{"compound": "Cd₂Pb₄Se₃Te₃", "space_group": "Cm", "system": "Ga_Pb center (site 2 of 4), substituted fraction x = 1/12", "method": "r2SCAN+SOC", "remark": "doubtful: it includes the strain energy of another functional's geometry", "substitution energy [eV]": 0.67}
{"compound": "MAX-phase CGaMo₂", "system": "Si_Ga center, substituted fraction x = 1/8", "method": "r2SCAN", "substitution energy [eV]": 0.04}
{"compound": "YVO4", "space_group": "I41/amd", "system": "Al substituting for V, 1 in 6", "method": "HSE06", "remark": "doubtful: it includes the strain energy of another functional's geometry", "substitution energy [eV]": 5.71}
{"compound": "Hg₄S₂SeTe", "space_group": "Pmm2", "system": "Cl_Se center, substituted fraction x = 1/4", "method": "PBEsol", "substitution energy [eV]": -0.23}
{"compound": "Ca3La3Pd4", "space_group": "C2", "system": "Li substituting for Pd (site 1 of 3), 1 in 12", "method": "AM05", "remark": "doubtful: it includes the strain energy of another functional's geometry", "substitution energy [eV]": 1.78}
{"compound": "CuInSSe", "space_group": "I2₁2₁2₁", "system": "Pb_Cu center, substituted fraction x = 1/8", "method": "PET-MAD-S 1.6+D3(BJ) (machine-learned potential)", "substitution energy [eV]": 1.16}
{"compound": "Ga₇Te₁₀", "space_group": "R32", "system": "Cu_Ga center (site 2 of 3), substituted fraction x = 1/14", "method": "rev-vdW-DF2", "remark": "doubtful: it includes the strain energy of another functional's geometry", "substitution energy [eV]": 0.86}
{"compound": "F₂K₂O₅P₂", "space_group": "C2/c", "system": "Na_K center, substituted fraction x = 1/8", "method": "HSE06", "substitution energy [eV]": 0.40}